Crystal & Space group & System & Functional & Remark & Density of states within about 0.2 eV of the Fermi energy [states/eV per atom] & Spin polarization near EF [%] \\
\hline
TiBiSc2O6 & R32 & at 6 GPa & AM05+U & doubtful & 0.230 & 42.30 \\